Simulation summary

compound; space group; functional; calculated lowest unoccupied minus highest occupied band energy on the Brillouin-zone sampling grid (can exceed the band gap, 0 if smaller than 0.1 eV) [eV]
NaCoMn2O6; C2/m, No. 12; PBE+U; 1.87
CdNiV2O6; P1, No. 1; DFT (r2SCAN); 0.60
Lu2Fe9Ni3Sb7; P-6; DFT (PBE); 0.00
Ag2CoGaF7; Imma, No. 74; DFT (r2SCAN); 0.81
V2Mn2Co11Ge5; R-3m, No. 166; DFT (PBE); 0.00
ScMn2Si2; Pbcm, No. 57; DFT (PBE); 0.00
Sr2ScVO6; P21/c, No. 14; PBE+U; 1.60
Cs2RbMn2F9; P63/mmc, No. 194; PBE+U; 0.14